First-principles data

Task: estimate the hybrid DFT (HSE06) result for Ga9Al7O24 [R3, no. 146].
Answer: calculated band gap 5.83 eV